amorphous HfO$_{2}$ initially with 6.7 OH per nm², after 6.7 per nm² of the OH were replaced with F, recoil ejection of HfF4 from the surface, outward normal recoil on the HfF$_{4}$ moiety as a whole, bridging ligands shared with neighbours included, surface coordination 2 Hf-O/3 F-Hf, Hf 1.90 Å down from the highest atom, 1.19 nm² surface cell, 0 K | PBEsol on r2SCAN geometries (remark: not checked against measurements; a learned potential made the glass) | neutral HfF$_{4}$ removal energy at frozen geometry: 12.18 eV
bare (100)-oriented TiC surface, ordered monolayer of the carboxylic acid C9H18O2 (R-COOH → RCOO* + ½ H2, R = octyl), Γ = 4.29 molecules nm⁻², 2/cell | optB88-vdW on rev-vdW-DF2 geometries (remark: not checked against measurements) | per-molecule reaction energy ΔE$_{r}$ (from the uncoated surface and gaseous reactant, ΔE$_{r}$ < 0 favorable): -2.07 eV
(101) surface of α-cristobalite SiO$_{2}$ with 4.9 Q³ silanols/nm², band of the bend of OH bonded to Si (mixed with the Si-O stretch of OH bonded to Si; motion of the slab's own bonds; the lower in wavenumber of 2 such; 4 modes per cell) at the reacting site after the step O-H* + HfCp2Cl2 → O-Hf(C5H5)2Cl* + HCl, 1.6 nm² supercell | r2SCAN+rVV10 (remark: not checked against measurements; the product may have lower forms) | absolute IR intensity A per cell (E-field perpendicular to the surface): 130 km/mol
initially clean monoclinic WO$_{3}$(001) with 5.5 × 10¹⁴ O atoms per cm² replaced, each by 2 F atoms, surface unit cell of 1.08 nm² | r2SCAN+rVV10 (remark: a rebuilt layer, which a real surface needn't reach) | surface-modification-induced change in vacuum level relative to the electrostatic potential at the slab center: 0.95 eV
polar orthorhombic HfO$_{2}$ (space group Pca2_1) with 6.25% of the cations replaced by La and 6.25% by V, zero stress, single Hf$_{28}$La$_{2}$V$_{2}$O$_{64}$ SQS cell, homogeneous polarization switching with polar and spacer layers interchanged | PBEsol (remark: not checked against measurements; another path to the same state is lower) | energy barrier to polarisation reversal, ΔE$_{b}$: 45.7 meV per formula unit
bare hexagonal La2O3(0001), Si atom (in Cl2HSi; bonded to H and 2 Cl, and to O of the surface) of reacted SiHCl3 (split into Cl2HSi (on La and O) and Cl (on La)), coverage 0.83 per nm² | HSE06 ΔSCF on r2SCAN+rVV10 geometries (remark: its lab check passed, but had no case like this; other products may be lower; a little less sure, as it converged slowly) | E$_{B}$(Si 2p3/2) (adsorbate-free surface E$_{vac}$ = 0, calibrated to one experimental line): 107.41 eV
wet-etch step in which H$_{3}$PO$_{4}$ in water breaks the Ge-O bond of the GeO$_{2}$ cluster model Ge(OH)$_{3}$-OGe(OH)$_{3}$, 4 extra explicit H2O, [etchant] = 1 M, associative pathway | ωB97M-V/SMD//B3LYP-D4 (remark: this method missed its lab check) | ΔE‡_elec(gas) contribution to ΔG‡ (25 °C): -111.1 kJ mol⁻¹ | continuum solvation correction ΔΔG_solv to the free-energy barrier at 25 °C: 60.9 kJ mol⁻¹ | zero-point energy contribution to the Gibbs free energy of activation at 25 °C: 14.9 kJ mol⁻¹ | thermal enthalpy component of the free energy barrier at 25 °C: -8.4 kJ mol⁻¹ | entropic contribution (−TΔS‡) to the Gibbs free energy of activation at 25 °C: 77.9 kJ mol⁻¹
an extra Cs atom in amorphous Si2N2O, charge +1, mean over cells | r²SCAN (remark: a learned potential made the glass) | Bader charge on the cesium (Cs) atom at the migration transition state: 0.78 e | N↑ − N↓ at the saddle point of migration: 0.0 μB | distance between Cs and the closest neighboring atom in the activated state of migration: 2.48 Å | glass strain energy at the top of the migration barrier: 5.10 eV
bare C54-phase TiSi$_{2}$(001), surface Si atom (bonded to 2 Si and 3 Ti, and to C of the adsorbate; 0.1 Å below the adsorbate-free surface's top heavy atom) beside intact adsorbed CH2, surface concentration Γ = 0.64 nm⁻² | PBEsol ΔSCF on r2SCAN+rVV10 geometries (remark: its lab check passed, but had no case like this; the thin slab distorts; the surface is metastable, as it has a lower form) | Si 2p3/2 core-level binding energy (CLBE, Fermi-level reference, aligned to one measured peak): 99.58 eV | Si 2p3/2 chemical shift referenced to the substrate's own Si 2p3/2 line: 0.43 eV
ZrHfO$_{4}$ in #7, defect pair of a C atom occupying an O lattice site and a Ti atom occupying a Hf lattice site, polar orthorhombic phase, Hf and Zr in alternate (001) planes, charge +1, spin 1/2, on the O site with 2 Hf and 1 Zr at a mean 2.11 Å, about C1 symmetry, nucleus: Ti with 6 O at 1.96 to 2.33 Å and 1 C at 2.02 Å, part of the defect, 2.02 Å from the atom with the most spin | HSE06 (remark: this charge is never the stable one) | Voronoi spin population of the atom: -0.045 electrons | N$_{s}$↑ − N$_{s}$↓ in the atom's PAW sphere: -0.001 electrons | p-orbital spin population in the atom's PAW sphere: -0.002 electrons | integrated d spin density inside the atomic PAW sphere: -0.046 electrons
F⁻-mediated oxidation of the Si-Si linkage of cluster SiH$_{2}$(OH)-SiH$_{3}$ (silicon model) by H$_{2}$O$_{2}$ in H2O, 1 mol dm⁻³ preassociated etchant, 3 further water molecules treated explicitly, oxidation in more than one elementary step | ωB97M-V/C-PCM//B3LYP-D4 (remark: this method missed its lab check) | ΔG‡(25 °C, largest rise from reactants or any earlier minimum): 53.5 kJ mol⁻¹ | log₁₀(k$_{TST}$/s⁻¹) per bond (25 °C, [preassociated etchant] = 1 M): 3.4
aqueous [Ru(C10H12N2O8)(H2O)]²⁻, octahedral, singlet, ligand bound by 2 amine N and 3 carboxyl O; ligand, in any protonation state: ethylenediaminetetraacetate | B3LYP-D4/C-PCM with no outer waters | O–H bond length for the most positively charged H: 0.968 Å | zero-point vibrational energy (ZPVE): 693.8 kJ mol⁻¹ | number of atoms coordinated to Ru: 6
rutile SnO$_{2}$ in #136, Zn atom occupying a Sn lattice site, +1 charge state, S = 3/2, symmetry close to Cs | r2SCAN on HSE06 geometries (remark: a lower, rearranged state exists) | combined contribution of all oxygen atoms to the net spin magnetisation: 3.04 electrons | combined contribution of all tin atoms to the net spin magnetisation: -0.06 electrons | combined contribution of all zinc atoms to the net spin magnetisation: 0.01 electrons
the gas-phase abstraction In(CH3)3 + O → In(CH2)(CH3)2 + OH | CCSD(T)//ωB97X-D3(BJ) (remark: the same calculation in ωB97M-V missed its lab check on activation energies; the saddle lies below the separated products; its basis overbinds saddles with such heavy atoms, so the barrier is probably too low) | ΔH‡ (298 K, triplet path, vs. separated reactants): -50.3 kJ mol⁻¹
4H-SiC in #186, defect pair of a B atom occupying a C lattice site and a Mg atom occupying a Si lattice site, on the hexagonal C and hexagonal Si sites, magnetic moment 0 μB in the +3 charge state and 1 μB in the +2 state, metastable configuration at charge +2 | DD-r2SCAN (remark: it has rearranged away from the named sites; the same atoms are lower as another defect; one charge is never the lowest (negative U); such values missed their lab check) | Franck–Condon energy E$_{FC}$ in final charge state +2, from the ground-state geometry of initial charge state +3: 1.71 eV
Nb5 cluster adsorbed on the bare TiN(111) surface with Ti termination, lowest-energy isomer identified, without surface reaction | PBEsol (remark: the same calculation in r2SCAN+rVV10 missed its lab check; includes a change of the slab's own moment; the program warned about an electronic state; the slab's magnetism may be an artefact) | average binding energy per atom of the supported cluster, free-atom reference (positive = bound): 6.96 eV